Simulation summary

formula; case; functional; remark; σ_peak (O K-edge absorption, 1st of 2 peaks) [Mb]; absolute height of the 2nd of 2 peaks in the oxygen K-edge absorption spectrum [Mb]
non-crystalline In–Ga–Zn oxide with [In]:[Ga]:[Zn] = 2:3:1; "O atom (of a hydroxyl; neighbours In at 2.15 Å (which has 6 O), In at 2.24 Å (6 O), In at 2.39 Å (5 O); H at 0.981 Å; 0.98 Å from the defect) at interstitial H (charge +1; as a hydroxyl; nearest metals Ga at 2.6 Å, In at 2.6 Å, Ga at 2.7 Å, In at 2.8 Å and In at 3.0 Å), broadened by 1 eV, energy scale aligned to the experimental peak of ZnO"; LAK with a full core hole on r2SCAN geometries; "not checked against measurements; a learned potential made the glass"; 1.24; 0.40